Task: estimate the PBEsol result for MoTi8 (space group I4/mmm).
Answer: lowest zone-centre optic mode frequency (negative when imaginary) -89.08 1/cm

Q: What does HSE06 give for kesterite silver zinc tin sulfide?
A: The lowest zone-centre optic mode frequency (negative when imaginary) is 38.86 1/cm.